Q: What does GGA-PBEsol give for ScAl2InO6 (R3)?
A: The elastic Debye temperature is 676.8 K.